Computed values

r2SCAN run on an O vacancy holding one H in amorphous In-Ga oxide (In:Ga = 1:2), charge +1, with H bonded to Ga at 1.72 Å, In at 2.01 Å, and 2.52 Å from the nearest O (remark: a learned potential made the glass; this method's wavenumbers just missed their lab check) finished: ω_max of H (harmonic) = 1457 1/cm, QB(H) = -0.50 e
r2SCAN run on interstitial H in amorphous In-Ga-Zn oxide (In:Ga:Zn = 3:1:2), charge -1, with H bonded to Ga at 1.68 Å, In at 1.90 Å, Zn at 2.16 Å, and 2.41 Å from the nearest O (remark: a learned potential made the glass; this method's wavenumbers just missed their lab check) finished: ω_max of H (harmonic) = 1788 1/cm, QB(H) = -0.49 e
r2SCAN run on interstitial H in amorphous In-Ga-Zn oxide (In:Ga:Zn = 5:1:3), charge -1, with H bonded to In at 1.96 Å, In at 1.96 Å, and 2.57 Å from the nearest O (remark: a learned potential made the glass; this method's wavenumbers just missed their lab check) finished: ω_max of H (harmonic) = 1376 1/cm, QB(H) = -0.49 e
r2SCAN run on a-In-Ga-Zn-O (In:Ga:Zn = 1:1:4) containing an H_i defect, H bound to a pair of Zn atoms at distances of 1.65 and 2.03 Å, q = -1, no O closer to H than the one at 2.49 Å (remark: a learned potential made the glass; this method's wavenumbers just missed their lab check) finished: ω_max of H (harmonic) = 1484 1/cm, QB(H) = -0.47 e
r2SCAN run on V_O+H complex in a-InGaO with In:Ga = 1:1, -1 charge state, H–In bond length 1.80 Å, shortest H···O distance 2.64 Å (remark: a learned potential made the glass; this method's wavenumbers just missed their lab check) finished: ω_max of H (harmonic) = 1508 1/cm, QB(H) = -0.44 e
r2SCAN run on low-density amorphous InGaZnO4 (mass density 4.75 g/cm³) containing an H_i defect, -1 charge state, H–In bond length 1.80 Å, shortest H···O distance 2.76 Å (remark: a learned potential made the glass; this method's wavenumbers just missed their lab check) finished: ω_max of H (harmonic) = 1501 1/cm, QB(H) = -0.44 e
r2SCAN run on interstitial hydrogen in amorphous indium zinc oxide (In:Zn = 1:2), q = -1, d(H–Zn) = 1.67, 1.96 Å, d(H–In) = 1.96 Å, nearest H···O = 2.34 Å (remark: a learned potential made the glass; this method's wavenumbers just missed their lab check) finished: ω_max of H (harmonic) = 1477 1/cm, QB(H) = -0.44 e
r2SCAN run on H_O defect, a single H in place of O, in a-In2O3, H bound to a pair of In atoms at distances of 1.88 and 1.95 Å, q = +1, no O closer to H than the one at 2.48 Å (remark: a learned potential made the glass; this method's wavenumbers just missed their lab check) finished: ω_max of H (harmonic) = 1441 1/cm, QB(H) = -0.45 e
r2SCAN run on interstitial hydrogen in amorphous indium zinc oxide (In:Zn = 5:1), H bound to a pair of In atoms at distances of 1.77 and 1.89 Å, q = -1, no O closer to H than the one at 2.64 Å (remark: a learned potential made the glass; this method's wavenumbers just missed their lab check) finished: ω_max of H (harmonic) = 1804 1/cm, QB(H) = -0.41 e
r2SCAN run on a-In-Ga-Zn-O (In:Ga:Zn = 1:4:1) containing an H_i defect, -1 charge state, H–Ga bond length 1.54 Å, shortest H···O distance 2.50 Å (remark: a learned potential made the glass; this method's wavenumbers just missed their lab check) finished: ω_max of H (harmonic) = 1980 1/cm, QB(H) = -0.40 e
r2SCAN run on a-In-Ga-Zn-O (In:Ga:Zn = 1:1:2) containing an H_i defect, H bound to a pair of Zn atoms at distances of 1.69 and 1.72 Å, q = -1, no O closer to H than the one at 2.66 Å (remark: a learned potential made the glass; this method's wavenumbers just missed their lab check) finished: ω_max of H (harmonic) = 1460 1/cm, QB(H) = -0.46 e
r2SCAN run on H_O (one H on an O site) in amorphous In-Ga-Zn oxide with In:Ga:Zn = 4:1:1, -1 charge state, H–Ga bond length 1.55 Å, shortest H···O distance 2.48 Å (remark: a learned potential made the glass; this method's wavenumbers just missed their lab check) finished: ω_max of H (harmonic) = 1897 1/cm, QB(H) = -0.43 e
r2SCAN run on H_O (one H on an O site) in amorphous In-Ga-Zn oxide with In:Ga:Zn = 1:2:1, charge: -1, H–Zn bond: 1.66 Å, H–In bond: 1.81 Å, nearest O to H: 2.44 Å (remark: a learned potential made the glass; this method's wavenumbers just missed their lab check) finished: ω_max of H (harmonic) = 1763 1/cm, QB(H) = -0.41 e
r2SCAN run on interstitial hydrogen in amorphous indium zinc oxide (In:Zn = 2:1), H bound to a pair of In atoms at distances of 1.87 and 1.92 Å, q = -1, no O closer to H than the one at 2.59 Å (remark: a learned potential made the glass; this method's wavenumbers just missed their lab check) finished: ω_max of H (harmonic) = 1401 1/cm, QB(H) = -0.45 e
r2SCAN run on an O vacancy holding one H in amorphous In-Ga-Zn oxide (In:Ga:Zn = 10:1:1), charge -1, with H bonded to In at 1.89 Å, In at 2.13 Å, and 2.48 Å from the nearest O (remark: a learned potential made the glass; this method's wavenumbers just missed their lab check) finished: ω_max of H (harmonic) = 1252 1/cm, QB(H) = -0.48 e
r2SCAN run on H_O (one H on an O site) in amorphous In-Sn-Zn oxide with In:Sn:Zn = 3:1:2, H bound to a pair of In atoms at distances of 1.85 and 2.06 Å, q = -1, no O closer to H than the one at 2.69 Å (remark: a learned potential made the glass; this method's wavenumbers just missed their lab check) finished: ω_max of H (harmonic) = 1387 1/cm, QB(H) = -0.46 e
r2SCAN run on a-In-Ga-Zn-O (In:Ga:Zn = 1:3:6) containing an H_i defect, H bound to a pair of Zn atoms at distances of 1.70 and 1.75 Å, q = -1, no O closer to H than the one at 2.55 Å (remark: a learned potential made the glass; this method's wavenumbers just missed their lab check) finished: ω_max of H (harmonic) = 1422 1/cm, QB(H) = -0.43 e
r2SCAN run on an O vacancy holding one H in amorphous Ga-Zn oxide (Ga:Zn = 1:2), charge +1, with H bonded to Ga at 1.58 Å, Zn at 1.90 Å, and 2.54 Å from the nearest O (remark: a learned potential made the glass; this method's wavenumbers just missed their lab check) finished: ω_max of H (harmonic) = 1866 1/cm, QB(H) = -0.44 e
r2SCAN run on a-In-Ga-Zn-O (In:Ga:Zn = 4:2:3) containing an H_i defect, charge: -1, H–Ga bond: 1.60 Å, H–Zn bond: 1.96 Å, nearest O to H: 2.34 Å (remark: a learned potential made the glass; this method's wavenumbers just missed their lab check) finished: ω_max of H (harmonic) = 1712 1/cm, QB(H) = -0.41 e
r2SCAN run on interstitial hydrogen in amorphous indium zinc oxide (In:Zn = 1:1), charge: -1, H–Zn bond: 1.65 Å, H–In bond: 1.94 Å, nearest O to H: 2.43 Å (remark: a learned potential made the glass; this method's wavenumbers just missed their lab check) finished: ω_max of H (harmonic) = 1512 1/cm, QB(H) = -0.45 e
r2SCAN run on an O vacancy holding one H in amorphous In-Ga oxide (In:Ga = 1:5), charge +1, with H bonded to Ga at 1.64 Å, Ga at 1.79 Å, and 2.49 Å from the nearest O (remark: a learned potential made the glass; this method's wavenumbers just missed their lab check) finished: ω_max of H (harmonic) = 1738 1/cm, QB(H) = -0.44 e
r2SCAN run on H_O (one H on an O site) in amorphous In-Ga-Zn oxide with In:Ga:Zn = 3:1:1, q = +1, d(H–Zn) = 1.68, 1.82 Å, d(H–In) = 2.25 Å, nearest H···O = 2.55 Å (remark: a learned potential made the glass; this method's wavenumbers just missed their lab check) finished: ω_max of H (harmonic) = 1456 1/cm, QB(H) = -0.46 e
r2SCAN run on interstitial hydrogen in amorphous gallium zinc oxide (Ga:Zn = 2:1), net charge -1, H bridging three Zn atoms at 1.72, 1.81 and 1.92 Å, minimum H–O separation 2.60 Å (remark: a learned potential made the glass; this method's wavenumbers just missed their lab check) finished: ω_max of H (harmonic) = 1438 1/cm, QB(H) = -0.46 e
r2SCAN run on V_O+H complex in a-InGaO with In:Ga = 2:1, net charge +1, H bridging three In atoms at 1.89, 2.02 and 2.18 Å, minimum H–O separation 2.53 Å (remark: a learned potential made the glass; this method's wavenumbers just missed their lab check) finished: ω_max of H (harmonic) = 1392 1/cm, QB(H) = -0.49 e